Computed values

| Formula | Space group | Case | Theory | d_min(Pd–Si), q = 0 [angstrom] |
|---|---|---|---|---|
| diamond cubic Si | Fd-3m | interstitial Pd | DD-RSH-CAM | 2.44 |